Simulation summary

TlHP₂O₇(111̄) surface [No. 14]
functional: r2SCAN+rVV10
ionisation energy: 7.8 eV